{"formula": "Zn16S15Cl", "sg": "I-43m", "xc": "r2SCAN", "magnetic moment [μB/atom]": 0.00}
{"formula": "Y2MgIr2", "sg": "Immm", "xc": "r2SCAN", "magnetic moment [μB/atom]": 0.00}
{"formula": "AlB2-type tantalum diboride", "sg": "P6/mmm", "xc": "LDA", "magnetic moment [μB/atom]": 0.00}
{"formula": "Ba2CuO2I", "sg": "R-3m", "xc": "r²SCAN+rVV10", "magnetic moment [μB/atom]": 0.00}